Calculated properties

compound & symmetry & case & theory & remark & electron effective mass [m_e] & experiment \\
\hline
In3Ga2P5 & I-4m2 & +2.4% uniaxial strain along [100], other dimensions held & LDA & - & 0.06 & - \\
ordered Ge$_{0.25}$Sn$_{0.75}$S$_{1.25}$Se$_{0.75}$ & Pm & - & PBE+D3(BJ) & doubtful & 0.38 & - \\
ordered Ta$_{1.5}$Nb$_{0.5}$O$_{5}$ & Pm & +3% shear strain between [100] and [001] & PBE & doubtful: the differences between the cells may be largely numerical noise or rounding & 0.65 & - \\
wurtzite CdTe & P6$_{3}$mc & - & PBE & - & 0.07 & CdTe (F-43m): electron mass 0.11 m_e (298 K) \\
ordered WS$_{0.5}$Se$_{1.5}$ & - & two-dimensional (2D) nanosheet, +3% uniaxial strain in its plane, at right angles to a shortest lattice vector, other dimensions held & r2SCAN & - & 0.30 & - \\
H$_{2}$CdSnO$_{4}$ & Pm & - & PBEsol & - & 0.24 & - \\
Sc$_{5}$InN$_{6}$ & C2/m & +3% biaxial strain in the (001) plane & PBEsol & doubtful: the k-points may have missed a band edge, or a crossing of bands & 0.42 & - \\
ScAl2BN4 & P3m1 & - & PBEsol & - & 0.78 & - \\
SnGe2SiO8 & C2/m & +1.5% biaxial strain in the (001) plane & r²SCAN+D3(BJ) & - & 0.28 & - \\
LuAlO$_{3}$ & R3c & +1.6% biaxial strain in the (0001) plane, other dimensions held & rSCAN & - & 0.39 & - \\
K$_{3}$Cl$_{2}$Br & P$\bar{3}$m1 & +2% biaxial strain in the (0001) plane & PBEsol & - & 0.36 & - \\
MgCoO$_{2}$ & P3m1 & - & r2SCAN & not the ground state; doubtful & 0.31 & - \\
LuGaO$_{3}$ & P6$_{3}$/mmc & +2.25% shear strain between [0001] and [11-20] & PBEsol & - & 0.29 & - \\
PdZnP$_{4}$ & Pc & -3% uniaxial strain along [001] & PBEsol & doubtful: the gap is so narrow that the bands may be inverted & 0.29 & - \\
YScAl$_{4}$N$_{6}$ & Cm & - & SCAN & - & 0.44 & - \\
Zn$_{2}$HfPbO$_{6}$ & R3 & - & revPBE & - & 0.29 & - \\